Compound; Symmetry; System; Functional; Remark; Result
clean silicon (001) surface with the 2×1 reconstruction; -; reaction GeH3SiH3(g) → GeH2SiH3* + H* (dissociative adsorption) at facing atoms of two dimer rows (bare Si and bare Si), simulation cell of area 2.36 nm²; HSE06-D3(BJ)//r2SCAN+rVV10; its k-points omit Γ, so the gap may be too wide; "calculated thin-slab E_g including surface states prior to reaction 0.94 eV; pre-reaction HOMO level of the slab relative to E_vac -5.50 eV; position of the initial slab's lowest empty electronic state relative to E_vac -4.56 eV"
gaseous CoCp(CO)(py); -; name: carbonyl(cyclopentadienyl)(pyridine)cobalt; G0W0@ωB97X-D3(BJ)//ωB97X-D3(BJ); "not checked against measurements; a ground state's spin is unsure"; "binding energy of the occupied level numbered 19 from the HOMO, degenerate sets counted once 12.9 eV; binding energy of the occupied level numbered 20 from the HOMO, degenerate sets counted once 13.0 eV; binding energy of the occupied level numbered 21 from the HOMO, degenerate sets counted once 13.6 eV; binding energy of the occupied level numbered 22 from the HOMO, degenerate sets counted once 14.3 eV; binding energy of the occupied level numbered 23 from the HOMO, degenerate sets counted once 14.4 eV; binding energy of the occupied level numbered 24 from the HOMO, degenerate sets counted once 14.5 eV"
an extra Co atom in silicon-rich hydrogenated amorphous silicon nitride (SiN:H) with 13% H; -; charge +3, mean over cells' lowest sites; r2SCAN; "the glass is a bond-switching model; charge or spin leaves the guest in some cells; an electronic state is unsure"; net magnetic moment (spin) 1 μB
WN; Pm-3m; tin replacing tungsten (SnW), chemical potentials bounded by the elemental phases or spontaneous vacancy formation, competing compounds not considered; PBEsol on r2SCAN geometries; not checked against measurements; "heat of solution of bulk tin at the W-rich limit 4.13 eV; heat of solution of bulk tin at the N-rich limit 3.04 eV"
InGaZnO4 (amorphous, quench rate = 3 K/ps); -; "O atom (bonded to 1 In, 1 Ga and 1 Zn; 3.51 Å from the defect) at an O vacancy (charge 0; the missing O was bonded to 1 In, 1 Ga and 1 Zn; nearest metals Zn at 1.5 Å, In at 1.6 Å, Ga at 2.6 Å, Ga at 3.3 Å and In at 3.7 Å)"; HSE06 on r2SCAN geometries; "such values missed their lab check; a learned potential made the glass; the sign means little, as η is near 1"; ¹⁷O NMR quadrupolar coupling parameter C_Q 3.72 MHz
Si–O bond cleavage in SiF3-OSiH3 (a cluster model of SiO2) by HF2⁻ in aqueous solution; -; with 4 extra explicit water molecules and 1 M etchant, via an associative route other than the lowest route identified; LC-ωPBE-D3(BJ)/SMD//B3LYP-D4; this method missed its lab check; Gibbs free energy of activation ΔG‡ at 25 °C for the greatest climb from the reactants or any previously reached minimum 31.8 kJ/mol
an As vacancy with added H near the interface of Al2O3 on In-terminated InAs(001); -; 2.0 Å into the InAs from interface 1, the upper cation-terminated (001) face of InAs against Al2O3; r2SCAN; "one site in one model; includes a wider rearrangement of the stack; the defect moves or rebonds away from this site; its depth differs with its charge; not checked against measurements"; "energy gain on capture of a free H atom (positive if bound) without change of the charge state +2 1.89 eV; energy gain on capture of a free H atom (positive if bound) without change of the charge state 0 2.07 eV; energy gain on capture of a free H atom (positive if bound) without change of the charge state -1 1.85 eV"
amorphous In-Ga-Zn-O (In:Ga:Zn = 1:2:1); -; "Ga atom (bonded to 4 O; 3.16 Å from the defect) at an O vacancy holding two H (charge +2; as one H on metal and a hydroxyl; the missing O was bonded to 2 Ga and 1 Zn; nearest metals Ga at 1.6 Å, Zn at 2.7 Å, Ga at 2.8 Å, Ga at 2.8 Å and Ga at 3.1 Å)"; HSE06 on r2SCAN geometries; "such values missed their lab check; a learned potential made the glass"; quadrupole interaction constant C_Q of the ⁷¹Ga nucleus 23.3 MHz
gaseous Mg(EtCp)(OH)⁻; -; doublet, anion of: (ethylcyclopentadienyl)(hydroxo)magnesium; ωB97X-D3(BJ); the ion is at best metastable; "Mg Hirshfeld charge 0.06 e; Hirshfeld group charge of the ethyl-substituted Cp ligand -0.60 e; OH group charge (Hirshfeld) -0.46 e; Hirshfeld spin population ρ_spin(Mg) 0.76; Hirshfeld spin density on the ethylcyclopentadienyl (EtCp) ligand 0.16; Hirshfeld spin population on the hydroxo ligand 0.08"
V2AlC; P63/mmc; chlorine trapped by the vanadium vacancy, Cl adjacent to 3 V, after one Al hops from its regular site into the V vacancy; r2SCAN; -; "minimum Cl-V distance 2.29 angstrom; d(Cl–V_Al) with the vacancy at the nearest ideal Al site 0.56 angstrom"
Bi3SbTe6; R-3m; arsenic interstitial defect (As(i)), atomically ordered alloy; G₀W₀@r2SCAN + r2SCAN+rVV10 relaxation energies; "a lower state may be missing; spin-orbit coupling matters here, and is left out; not converged with the cell's size; not checked against measurements"; (+/−) thermodynamic transition level above the valence band edge 0.45 eV
amorphous In-Ga oxide (In:Ga = 1:5); -; "Ga atom (neighbours O at 1.84, 1.87 and 1.87 Å; H at 1.62 Å; nearest metal Ga at 2.78 Å; 1.62 Å from the defect) at an O vacancy holding one H (charge +1; as H on metal; the missing O was bonded to 1 In and 2 Ga; nearest metals Ga at 1.9 Å, Ga at 2.1 Å, In at 2.2 Å, Ga at 3.6 Å and Ga at 3.6 Å)"; HSE06 on r2SCAN geometries; "such values missed their lab check; a learned potential made the glass"; "quadrupole interaction constant C_Q of the ⁷¹Ga nucleus -13.6 MHz; quadrupole asymmetry parameter η 0.81"